DFT results

Within DFT-r2SCAN, MgGa2GeN4 (space group Pmn2_1) is found to have a calculated bandgap of 2.8 eV.